First-principles data

La2Pd4CuGa3 (P-4m2), neutral Ga-on-Pd antisite (site 2 of 3), 30-atom cell, from the pure elements / SevenNet-0 (machine-learned potential) (remark: doubtful: it relaxed to a cell whose proportions differ from the given one's by over 8%) / E_f 0.33 eV
GaAgSc(101̄0) (P6̄2m), 6.4 Å film / r²SCAN+D3(BJ) / surface energy γ 1.76 J/m2
AlCa₂O₄ (I4/mmm), neutral calcium self-interstitial, 35-atom cell / r²SCAN / density of electronic states g(E) within roughly 0.4 eV on either side of the Fermi level 0.608 states/eV per atom
CuAg₄(100) (C2/m), 9.4 Å film / EAM (force field) / surface energy γ 1.16 J/m2